formula & system & theory & remark & net Ir gain per ALD cycle at a substrate temperature of 200 °C [atoms/nm²] \\
\hline
thermal ALD of Ir on Ir(111) from Ir(CH2CHCH2)(CO)3, then O2, then CH3OH & doses: 10 Pa for 2 s then 100 Pa for 10 s then 100 Pa for 10 s, with 5 s purges & a mean-field microkinetic model on optB88-vdW//rev-vdW-DF2 (worse than guessing on published processes) & this model missed its lab check; the model has no sink for the precursor's carbon, so any that stays limits growth; self-limited growth; growth that counts as self-limited may still rise with the dose & 11 \\